Computed values

Ti3TaC2As2 in P3m1; DFT-r2SCAN; bulk modulus 192 GPa